First-principles data

1. Fr5Br2I3 (C2/m), (110) surface, 10.1 Å film: DFT-r2SCAN VBM depth below vacuum 5.29 eV
2. InGa5Sb6 (P1), Pb substituting for In, 1 in 4: DFT (LDA) (remark: doubtful: it includes the strain energy of another functional's geometry) energy of substitution 0.80 eV
3. 9R lithium metal, (0001) surface, film thickness 14.9 Å: r2SCAN+D4 electronic density of states near the Fermi level (within about 0.2 eV) 0.492 states/eV per atom
4. V5RuGe2 (P-4m2), Cu substituting for Ru, 1 in 4: DFT-HSE06 electronic density of states near the Fermi level (within about 0.4 eV) 0.447 states/eV per atom
5. tetragonal NbSiSb (No. 129): DFT-PBEsol second-order elastic constant C33 276.6 GPa, second-order elastic constant C44 114.8 GPa, VRH Poisson's ratio 0.202, polycrystalline P-wave velocity 6.246 km/s, polycrystalline transverse sound velocity 3.816 km/s, Θ_D (elastic) 479.7 K
6. trigonal La3GeS2 (No. 164), (11-20) surface, film thickness 8.5 Å: SOGGA electronic density of states near the Fermi level (within about 0.2 eV) 0.555 states/eV per atom
7. tetragonal LaCoGeN (No. 129), (100) surface, film thickness 7.6 Å: HISS theoretical energy gap 0.00 eV
8. tetragonal Zr2Zn3 (No. 127), neutral Zn-on-Zr antisite defect (Zn_{Zr}), calculated in a cell of 30 atoms: DFT-HSE06 electronic density of states near the Fermi level (within about 0.4 eV) 0.414 states/eV per atom
9. tetragonal Sr2MgAl7 (No. 115), Ge substitutional on Al (Ge_{Al}) (site 3 of 5), 1 out of 28: DFT-PBEsol electronic density of states near the Fermi level (within about 0.4 eV) 0.284 states/eV per atom
10. monoclinic NbCr2Se2S4 (No. 8): rev-vdW-DF2 magnetic moment 0.52 μB/atom
11. PtZn8 (I4/mmm): HISS theoretical energy gap 0.00 eV
12. hexagonal La2AgSi3 (No. 187), neutral interstitial O atom (O_{i}), calculated in a cell of 24 atoms: DFT-r2SCAN electronic density of states near the Fermi level (within about 0.4 eV) 0.446 states/eV per atom
13. Li2CaPbCl6 (R3), Mg substituting for Li (site 2 of 2), 1 in 8: MS0 total spin moment m_s of the cell 0.998 μB, highest spin moment of any atom 0.341 μB
14. MnCu3Fe6Al6 (C2): MACE-MPA-0 (machine-learned potential) enthalpy of formation -0.19 eV/atom
15. trigonal Nb3Fe7CoAl (No. 156), neutral Nb vacancy (V_{Nb}) (next to 3 Al, 3 Co, 9 Fe and 1 Nb), 36-site supercell, all Δμ = 0 relative to the elemental phases: DFT-HSE06 (remark: not the ground state; doubtful: it includes the strain energy of another functional's geometry) ΔE_f 3.35 eV
16. trigonal Na2TiF6 (sodium fluorotitanate) (No. 162): DFT-HSE06 unit cell dimension a 5.404 Å, lattice parameter c 4.655 Å